{"formula": "bare Co(0001) surface", "case": "surface Co atom (bonded to H and 9 Co, and to Si of the adsorbate; 0.1 Å above the adsorbate-free surface's top heavy atom) beside reacted SiHCl3 (split into Cl2Si (on Co), H (on Co) and Cl (on Co)), adsorbate coverage of 1.19 per nm²", "xc": "r2SCAN+rVV10", "remark": "other products may be lower", "bond length d(Co-H) [Å]": 1.65, "minimum Co–Co bond length [Å]": 2.45, "longest Co-Co bond distance [Å]": 2.51, "Co–Si bond length to the adsorbate [Å]": 2.28}